hexagonal SiC (4H, P6₃mc) with 1.3×10²¹ Be atoms/cm³ occupying 2.78% of the Si positions, dopants: neutral and periodic, site: hexagonal, neighbors: 4 C, lattice: undoped r2SCAN, site symmetry: 3m, SOC: off | HSE06 on r²SCAN geometries (remark: not checked against measurements; another form is close in energy, and other methods may prefer it; its carriers are neither clearly free nor bound; the valence band edge is ill-defined) | computed mean height above the valence band edge of the minority-spin impurity band in the forbidden gap: 0.53 eV | computed bottom of the in-gap minority-spin impurity band, measured from the valence band maximum: 0.45 eV | computed in-gap IB maximum, E_max − Ev (minority spin): 0.68 eV | occupancy of the minority-spin in-gap impurity band: 0.0 % | Be-projected weight of the in-gap impurity band (minority spin): 8 % | degree of localisation of the minority-spin in-gap impurity band on the atoms neighbouring Be: 41 %
nitrogen-doped 2H-WSe2 (P63/mmc) at a doping level of 3.2×10²⁰ atoms/cm³ (1% Se-site substitution), bulk layered material, ordered neutral dopants, lattice constants fixed at pristine r2SCAN+rVV10 values, SOC neglected | LAK on r²SCAN+rVV10 geometries (remark: not checked against measurements; its carriers are neither clearly free nor bound; the valence band edge is ill-defined) | computed mean height above the valence band edge of the minority-spin impurity band in the forbidden gap: 0.15 eV | computed bottom of the in-gap minority-spin impurity band, measured from the valence band maximum: 0.12 eV | computed in-gap IB maximum, E_max − Ev (minority spin): 0.22 eV | occupancy of the minority-spin in-gap impurity band: 6 % | N-projected weight of the in-gap impurity band (minority spin): 11 % | degree of localisation of the minority-spin in-gap impurity band on the atoms neighbouring N: 14 %
SiGe (F-43m) with Mg replacing 1.56% of the Si atoms (3.7×10²⁰ cm⁻³), periodically doped ordered alloy, neutral impurities, r2SCAN cell parameters from before doping, excluding SOC | LAK on r²SCAN geometries (remark: not checked against measurements; its carriers are neither clearly free nor bound; the valence band edge is ill-defined) | computed mean height above the valence band edge of the minority-spin impurity band in the forbidden gap: 0.19 eV | computed bottom of the in-gap minority-spin impurity band, measured from the valence band maximum: 0.07 eV | computed in-gap IB maximum, E_max − Ev (minority spin): 0.33 eV | occupancy of the minority-spin in-gap impurity band: 11 % | Mg-projected weight of the in-gap impurity band (minority spin): 4 % | degree of localisation of the minority-spin in-gap impurity band on the atoms neighbouring Mg: 36 %
β-Ga2O3:Pb (C2/m) with [Pb] = 3.2×10²¹ cm⁻³ (8.33% of the Ga sites), periodic supercell, dopant charge state q = 0, site next to 6 O, undoped r2SCAN cell parameters, site point group m, SOC not included | LAK on r²SCAN geometries (remark: not checked against measurements; its carriers are neither clearly free nor bound) | computed mean height above the valence band edge of the minority-spin impurity band in the forbidden gap: 3.14 eV | computed bottom of the in-gap minority-spin impurity band, measured from the valence band maximum: 2.34 eV | computed in-gap IB maximum, E_max − Ev (minority spin): 3.39 eV | occupancy of the minority-spin in-gap impurity band: 2 % | Pb-projected weight of the in-gap impurity band (minority spin): 39 % | degree of localisation of the minority-spin in-gap impurity band on the atoms neighbouring Pb: 48 %